First-principles data

a-InGaZnO4 (cooled at 270 K/ps) with interstitial H (mean over samples) was studied in DD-PBE0 + transition-state theory with r2SCAN prefactors (remark: a learned potential made the glass; the activation energy is too high, to judge by measurements), where its Ea of defect diffusion in charge state +1, 100–400 °C equals 1.32 eV.